Formula  Space group  Theory  Result
AlIn<sub>3</sub>AsSb<sub>3</sub>  Amm2, no. 38  PBEsol  maximum zone-centre phonon frequency ω<sub>max</sub> of the modelled cell 289.7 1/cm; ΔH<sub>mix</sub> relative to Al<sub>4</sub>AsSb<sub>3</sub> (Amm2) and In<sub>4</sub>AsSb<sub>3</sub> (Amm2) 21.43 meV atom⁻¹
GeHfSiO<sub>6</sub>  P2, no. 3  SevenNet-l3i5 (machine-learned potential)  maximum zone-centre phonon frequency ω<sub>max</sub> of the modelled cell 1055 1/cm
rock-salt NbN  -  SevenNet-l3i5 (machine-learned potential)  maximum zone-centre phonon frequency ω<sub>max</sub> of the modelled cell 472.6 1/cm
MgZnIn4S8  F-43m  PBE  maximum zone-centre phonon frequency ω<sub>max</sub> of the modelled cell 343.0 1/cm; ΔH<sub>mix</sub> relative to MgIn<sub>2</sub>S<sub>4</sub> (Fd-3m) and ZnIn<sub>2</sub>S<sub>4</sub> (Fd-3m) 1.441 meV atom⁻¹; G<sub>VRH</sub> 25.68 GPa; polycrystalline Young's modulus (Hill) 68.18 GPa; Poisson's ratio (Hill) 0.327; longitudinal sound speed in the polycrystalline material 4.866 km/s